Calculated properties

trigonal Ba₂Fe₅O₈(BO₃) (P3) was studied in hybrid DFT (HSE06), where its magnetization M equals 0.3 μB/atom.
Within r²SCAN+U, orthorhombic CrTiO₄ (Pmmm) is found to have an atomic volume of 10 Å³/atom.
Within r²SCAN+rVV10, Ti2NbCu (P42/mmc) is found to have an atomic volume of 16 Å³/atom.
Within DFT (r2SCAN), rhombohedral RbLa(CO₃)₂ (R3̄m) is found to have a magnetization M of 0.0 μB/atom.
triclinic Tm₂Ge(TeO₆)(TeO₃)₂ (P1) (NSP calculation) was studied in r²SCAN+rVV10 (remark: 4f levels left out), where its theoretical direct gap Eg^dir equals 2.95 eV.
Ca2Rh3Be (P63/mmc) was studied in DFT (r2SCAN), where its magnetization M equals 0.0 μB/atom.
NaNi2O4 (C2/m) (u: 7.9, double counting: following, kelvin: 600) was studied in PBEsol+DMFT at 600 K with U = 7.9 eV, where its minimum of the magnetic-ion character at the VBM and at the CBM (DMFT, 0 if gapless or if the gap is set by a wide band) equals 0.0 %.
Within r²SCAN+U, orthorhombic CrVO₄ (Cmmm) is found to have a compression modulus of 237 GPa. In the lab, CrVO4 (CrVO4-type, Cmcm) shows a bulk modulus of 63 GPa.